First-principles data

According to PBE0-D3(BJ)//ωB97X-D3(BJ), the gas-phase dissociation Mo(CO)4(NH3) → Mo(CO)4 + NH3 (remark: not checked against measurements) has a bond dissociation energy at 0 K of 1.27 eV.

At the r²SCAN-D4//ωB97X-D3(BJ) level, the gas-phase dissociation Mn(OH) → Mn + OH (remark: not checked against measurements) shows a bond dissociation energy at 0 K of 3.80 eV.

According to CCSD(T)//ωB97X-D3(BJ), the gas-phase dissociation GeCl(NMe2) → Ge(NMe2) + Cl (remark: not checked against measurements) has a bond dissociation energy at 0 K of 4.16 eV.

According to ωB97M-V//ωB97X-D3(BJ), AsO$_2$F → AsO$_2$ + F (gas phase) (remark: not checked against measurements) has a bond dissociation energy at 0 K of 3.81 eV.

According to B2GP-PLYP-D3(BJ)//ωB97X-D3(BJ), Ti(SiCl$_3$)Cl$_3$ → Ti(SiCl$_3$)Cl$_2$ + Cl (gas phase) (remark: not checked against measurements) has a bond dissociation energy at 0 K of 3.92 eV.

According to PBE0-D3(BJ)//ωB97X-D3(BJ), the gas-phase dissociation BBr3(thf) → BBr3 + THF (thf: tetrahydrofuran) (remark: not checked against measurements) has a bond dissociation energy at 0 K of 0.79 eV.

According to B2GP-PLYP-D3(BJ)//ωB97X-D3(BJ), the gas-phase dissociation CoCl2(SMe2) → CoCl2 + Me2S (remark: not checked against measurements) has a bond dissociation energy at 0 K of 1.02 eV.

At the PBE0-D3(BJ)//ωB97X-D3(BJ) level, the gas-phase dissociation Hf(MeCp)(NMe2)3 → Hf(MeCp)(NMe2)2 + NMe2 (remark: not checked against measurements) shows a bond dissociation energy at 0 K of 3.73 eV.

At the r²SCAN-D4//ωB97X-D3(BJ) level, the gas-phase dissociation AlMe2F → AlMe2 + F (remark: not checked against measurements) shows a bond dissociation energy at 0 K of 6.79 eV.

At the CCSD(T)//ωB97X-D3(BJ) level, ReO$_3$Cl → ReO$_3$ + Cl (gas phase) (remark: not checked against measurements; some of this molecule's thresholds have a large triples correction) shows a bond dissociation energy at 0 K of 4.15 eV.

At the PBE0-D3(BJ)//ωB97X-D3(BJ) level, the gas-phase dissociation In(CH2Ph)Cl2 → InCl2 + CH2Ph (remark: not checked against measurements) shows a bond dissociation energy at 0 K of 2.04 eV.

At the PBE0-D3(BJ)//ωB97X-D3(BJ) level, TeOCl → TeCl + O (gas phase) (remark: not checked against measurements) shows a bond dissociation energy at 0 K of 3.56 eV.

At the ωB97M-V//ωB97X-D3(BJ) level, the gas-phase dissociation Si(nBu)F3 → Si(nBu)F2 + F (remark: not checked against measurements) shows a bond dissociation energy at 0 K of 7.07 eV.

According to PBE0-D3(BJ)//ωB97X-D3(BJ), the gas-phase dissociation La(OMe) → La + OCH3 (remark: not checked against measurements; an atom's spin-orbit lowering may be too small) has a bond dissociation energy at 0 K of 4.72 eV.

According to r²SCAN-D4//ωB97X-D3(BJ), gas-phase Mn(CO)4 fragmentation yielding Mn(CO)3 and CO (remark: not checked against measurements; a ground state's spin is unsure) has a bond dissociation energy at 0 K of 1.67 eV.

According to r²SCAN-D4//ωB97X-D3(BJ), the gas-phase dissociation TaMe2 → TaMe + CH3 (remark: not checked against measurements) has a bond dissociation energy at 0 K of 3.23 eV.

According to r²SCAN-D4//ωB97X-D3(BJ), the gas-phase dissociation CuCp(CNMe) → Cu(CNMe) + Cp (CNMe: methyl isocyanide) (remark: not checked against measurements) has a bond dissociation energy at 0 K of 3.79 eV.

According to r²SCAN-D4//ωB97X-D3(BJ), the gas-phase dissociation TaCl(OMe) → TaCl + OCH3 (remark: not checked against measurements; a ground state's spin is unsure) has a bond dissociation energy at 0 K of 5.56 eV.

According to ωB97M-V//ωB97X-D3(BJ), the gas-phase dissociation NiClBr → NiBr + Cl (remark: not checked against measurements) has a bond dissociation energy at 0 K of 3.65 eV.

At the CCSD(T)//ωB97X-D3(BJ) level, the gas-phase dissociation SnEt3 → SnEt2 + C2H5 (remark: not checked against measurements) shows a bond dissociation energy at 0 K of 1.54 eV.

At the PBE0-D3(BJ)//ωB97X-D3(BJ) level, the gas-phase dissociation Ni(PF3)3 → Ni(PF3)2 + PF3 (remark: not checked against measurements) shows a bond dissociation energy at 0 K of 1.60 eV.

According to B2GP-PLYP-D3(BJ)//ωB97X-D3(BJ), CFClI → CClI + F (gas phase) (remark: not checked against measurements) has a bond dissociation energy at 0 K of 4.27 eV.

At the r²SCAN-D4//ωB97X-D3(BJ) level, bond breaking in a free IrH molecule to give neutral Ir and H atoms (remark: not checked against measurements; includes a large, rough spin-orbit shift) shows a bond dissociation energy at 0 K of 3.13 eV.

According to r²SCAN-D4//ωB97X-D3(BJ), the gas-phase dissociation ZnCl(OEt) → ZnCl + OEt (remark: not checked against measurements; a structure keeps a stray imaginary mode) has a bond dissociation energy at 0 K of 3.31 eV.

According to B2GP-PLYP-D3(BJ)//ωB97X-D3(BJ), the gas-phase dissociation Mo(NCMe)2 → Mo(NCMe) + MeCN (NCMe: acetonitrile) (remark: not checked against measurements) has a bond dissociation energy at 0 K of 0.48 eV.

According to CCSD(T)//ωB97X-D3(BJ), SbOF$_3$ → SbF$_3$ + O (gas phase) (remark: not checked against measurements) has a bond dissociation energy at 0 K of 2.12 eV.

According to r²SCAN-D4//ωB97X-D3(BJ), the gas-phase dissociation CoCp(C2H4) → Co(C2H4) + Cp (remark: not checked against measurements; a ground state's spin is unsure) has a bond dissociation energy at 0 K of 3.98 eV.

At the ωB97M-V//ωB97X-D3(BJ) level, the gas-phase dissociation SH(NMe2) → S(NMe2) + H (remark: not checked against measurements) shows a bond dissociation energy at 0 K of 2.92 eV.

According to r²SCAN-D4//ωB97X-D3(BJ), the gas-phase dissociation SnMe3Br → SnMe3 + Br (remark: not checked against measurements) has a bond dissociation energy at 0 K of 3.69 eV.

At the r²SCAN-D4//ωB97X-D3(BJ) level, the gas-phase dissociation HfCl(OEt) → Hf(OEt) + Cl (remark: not checked against measurements; the spin-orbit correction may lower a closed shell slightly too much) shows a bond dissociation energy at 0 K of 5.28 eV.

According to PBE0-D3(BJ)//ωB97X-D3(BJ), GaF(OH) → Ga(OH) + F (gas phase) (remark: not checked against measurements) has a bond dissociation energy at 0 K of 3.18 eV.

According to B2GP-PLYP-D3(BJ)//ωB97X-D3(BJ), the dissociation of gaseous HfCl(OH)$_2$ into HfCl(OH) and OH (remark: not checked against measurements; the spin-orbit correction may lower a closed shell slightly too much) has a bond dissociation energy at 0 K of 5.56 eV.